| formula | symmetry | case | functional | remark | result |
|---|---|---|---|---|---|
| α-cristobalite SiO2(101) with 4.9 Q³ silanols/nm² | - | O atom (in a molecule with no bond to the surface; bonded to C and Hf; accepting an H bond from O) of intact adsorbed Hf(MeCp)2Me(OMe), coverage 0.61 per nm² | r²SCAN on r²SCAN+rVV10 geometries | - | Bader charge on O in the ground state -1.21 e; Bader charge of O with the core hole (hole charge included) -0.71 e; adsorbate Bader electron gain in the core-hole state (overstates charge transfer) 0.08 |
| hydroxylated (-111) surface of monoclinic HfO2 with 2.3 terminal and 2.3 bridging OH groups per nm² | - | O atom (bonded to C, and to Hf of the surface; accepting an H bond from O) of intact adsorbed acetylacetone (enol), coverage 0.76 per nm² | r²SCAN on r²SCAN+rVV10 geometries | at best metastable, as a reacted form is lower; a bond of the surface opens | Bader charge on O in the ground state -1.27 e; Bader charge of O with the core hole (hole charge included) -0.75 e; adsorbate Bader electron gain in the core-hole state (overstates charge transfer) 0.25 |
| InGaZnO4 | P2/m, #10 | O–Sn complex (O(i)–Sn(In)), Ga and Zn ordered in rows, charge +1, on the In site with 6 O at 2.15 to 2.21 Å and the O site with 1 Ga at 1.94 Å and 3 In at 2.21 to 2.23 Å, atom: O with 1 O at 1.45 Å, 1 Sn at 2.06 Å and 1 In at 2.14 Å, bonded to the defect's own O | r2SCAN | - | ground-state Bader charge of O -0.71 e; Δq_Bader(O) relative to the pristine bulk 0.59 e |
| m-phase HfO2(001) contacted on both sides by Ti3AlC(001) | - | added O atom (bonded to 2 Hf at 2.04 to 2.09 Å and 1 Ti at 2.41 Å; 2.1 Å into the monoclinic HfO2(001) from the electrode's outer plane) at interstitial O (2.1 Å into the monoclinic HfO2(001) from the electrode's outer plane) in a stack | r2SCAN | one small model of the interface; includes a wider rearrangement of the stack; the stack's own moments are left out | Bader charge on O in the ground state -1.36 e; increase in electron population on the core-hole atom from states within about 1 eV of the Fermi energy 0.00 |
| Ir(111)-(2×2) with 0.25 ML of O in fcc sites | - | surface O atom (bonded to H, and to Si of the adsorbate; 1.8 Å above the adsorbate-free surface's top heavy atom) beside reacted SiH3Cl (split into ClSi (on Ir and O), 2 × H (on Ir) and OH (with O from the slab, with no bond to the surface)), coverage 0.98 per nm² | r²SCAN on r²SCAN+rVV10 geometries | other products may be lower | Bader charge on O in the ground state -1.43 e; Bader charge of O with the core hole (hole charge included) -0.91 e |
| hydroxylated monoclinic ZrO2(-111), with 4.5 bridging OH per nm² | - | surface O atom (bonded to H and Zr, and to Hf of the adsorbate; 1.0 Å above the adsorbate-free surface's top heavy atom) beside reacted HfCp(NMe2)3 (turned into C11H24HfN3 (with H from the slab, on O)), coverage 0.75 per nm² | r²SCAN on r²SCAN+rVV10 geometries | other products may be lower | Bader charge on O in the ground state -1.34 e; Bader charge of O with the core hole (hole charge included) -0.88 e |
| TaN(001)/a-HfO2/TaN(001) MIM structure with 4.8 added oxygen atoms per nm² | - | O atom (bonded to 2 Ta at 2.01 to 2.09 Å and 1 Hf at 2.14 Å; 1.7 Å into the amorphous HfO2 from the electrode's outer plane) in a stack | r2SCAN | one small model of the interface; the stack has a lower, rebuilt form | Bader charge on O in the ground state -1.26 e; increase in electron population on the core-hole atom from states within about 1 eV of the Fermi energy -0.01 |
| corundum (Al2O3) | - | substitutional P on the O site (P(O)), charge +1 | r2SCAN | - | QTAIM charge of a single O atom 4.2 Å away from the defect centre -1.67 e; QTAIM charge of a single O atom 4.3 Å away from the defect centre -1.67 e; QTAIM charge of a single Al atom 4.5 Å away from the defect centre 2.49 e; QTAIM charge of a single O atom 4.6 Å away from the defect centre -1.67 e |
| ordered Hf0.5Zr0.5O2 | Pc, #7 | Al–Al complex (Al(Zr)–Al(Hf)), polar orthorhombic phase, Hf and Zr in alternate (001) planes, charge -2, atom: O with 1 Al at 1.88 Å, 1 Zr at 2.03 Å and 1 Hf at 2.15 Å, 1.9 Å from the defect | r2SCAN | - | ground-state Bader charge of O -1.38 e; Δq_Bader(O) relative to the pristine bulk -0.04 e |
| MgO | - | substitutional C on the O site (C(O)), charge +4 | r2SCAN | - | QTAIM charge of a single O atom 3.7 Å away from the defect centre -1.66 e |
| TiN(001)/a-Al2O3/TiN(001) MIM structure with 5.2 added oxygen atoms per nm² | - | O atom (bonded to 3 Al at 1.77 to 1.90 Å; 2.4 Å from the defect's centre; 4.1 Å into the amorphous Al2O3 from the electrode's outer plane) at an O vacancy (3.8 Å into the amorphous Al2O3 from the electrode's outer plane) in a stack | r2SCAN | one small model of the interface; the stack has a lower, rebuilt form | Bader charge on O in the ground state -1.73 e; increase in electron population on the core-hole atom from states within about 1 eV of the Fermi energy 0.00 |
| ZnO | - | Mg–Ga complex (Mg(Zn)–Ga(Zn)), charge +1 | r2SCAN | - | QTAIM charge of a single O atom 1.1 Å away from the defect centre -1.36 e; QTAIM charge of a single O atom 2.1 Å away from the defect centre -1.29 e; mean Bader charge on 2 O atoms at 2.5 Å from the defect centre -1.36 e; mean Bader charge on 4 Zn atoms at 2.8 Å from the defect centre 1.27 e; mean Bader charge on 2 O atoms at 3.0 Å from the defect centre -1.29 e; QTAIM charge of a single O atom 3.4 Å away from the defect centre -1.36 e |